Within r²SCAN, C_O in the TiN(001)/a-HfO2/TiN(001) stack (in a-HfO2, 8.3 Å from the outermost atomic plane of the electrode at interface 1, coordinated by 3 Hf, 8.6×10¹³ cm⁻²) (remark: one site in one model) is found to have a defect charge q for the Fermi level at that of the electrode of -2 e, a number of electrons transferred from the defect to the electrode (Bader) of -0.89, a Bader charge of the C atom of -1.93 e and a nearest-neighbor distance of the C atom, to Hf of 2.090 Å.
Within r²SCAN, interstitial F atom in a stack of amorphous HfO2 and amorphous SiO2 contacted on both sides by TiN(001) electrodes, with 1.7 additional O atoms per square nanometre (11.1 Å from the electrode's outer plane at interface 1 (with the amorphous HfO2) and 1.1 Å from the boundary between the oxides, in the amorphous HfO2, 8.6×10¹³ per cm²) (remark: one site in one model; the charge is unsure) is found to have a defect charge q for the Fermi level at that of the electrode of -1 e.